[r2SCAN+rVV10] ordered TiMo0.5W0.5STe3 in Cm, no. 8: mean atomic volume = 24.7 Å³/atom
[PET-OMat-S (machine-learned potential)] Sr7CaAs4 in C2/m: E_form = -0.88 eV atom⁻¹
[DFT-LDA] VRuPtAu in Pmmm, no. 47: net spin moment = 0.11 μB/atom
[r2SCAN+SOC] Hf2TiMoN4 in P2/m: mean atomic volume = 10.7 Å³/atom
[GW (G0W0 from r2SCAN)] tellurium disulfide in C2, no. 5, +2.4% (100) biaxial strain: computed direct band gap = 1.943 eV
[DFT (r2SCAN)] L21 TiCo2Ga, +1.5% (001) biaxial strain: DOS near E_F (about ±0.2 eV) = 0.359 states/eV per atom, mean Fermi velocity ⟨v_F⟩ = 3.876 10⁵ m/s, near-E_F spin polarization = 74.71 %, highest spin magnetic moment among all atomic sites = 0.827 Bohr magnetons, strain energy per atom = 4.955 meV per atom, half-trace of the in-plane stress tensor (compression negative) = 4.206 GPa
[DFT (r2SCAN)] SrCuPdGa2 in I-4m2, no. 119: E_form = -0.52 eV atom⁻¹
[hybrid DFT (HSE06)] NbTa2Mo6 in P-31m, no. 162: computed E_gap = 0.00 eV
[DFT (PBEsol)] Ta2Pt3 in I4/mmm, no. 139: DOS near E_F (about ±0.2 eV) = 0.553 states/eV per atom, Hill-averaged shear modulus G_H = 110.7 GPa, Young's modulus (Voigt–Reuss–Hill average) = 291.5 GPa, C11 = 455.4 GPa, C12 = 126.6 GPa, C13 = 202.9 GPa
[DFT (r2SCAN)] YNbN2 in P63/mmc, no. 194: lattice constant a = 3.188 Å, lattice constant c = 11.06 Å, calculated density = 7.156 g/cm3, average nearest-neighbor distance = 2.280 Å, minimum first-shell distance around Nb = 2.256 Å, maximum first-shell bond length around niobium = 2.256 Å
[HISS] CuZn2WAs4 in I-42m, no. 121: mean atomic volume = 22.4 Å³/atom
[DFT (r2SCAN)] Ag2Zn3 in R-3m, no. 166: calculated density = 8.974 g/cm3, average nearest-neighbor distance = 2.658 Å, lattice constant a = 4.421 Å, lattice constant c = 13.51 Å, avg. NN distance at the Ag site (14 neighbors) = 2.884 Å